First-principles data

At the PBEsol level, Co2Ni2SiGe3 (Pm) shows a calculated Eg of 0.0 eV.